Computed values

V_O–NH complex near the m-HfO₂(001)/a-SiO₂ interface, 2.0 Å into the a-SiO₂ from interface 1 | r²SCAN (remark: one site in one model; a metastable level in HSE06; the same calculation in HSE06 missed its lab check) | transition level above valence band of monoclinic HfO2 (+3/+2): 1.28 eV | transition level above valence band of monoclinic HfO2 (+2/+1): 0.73 eV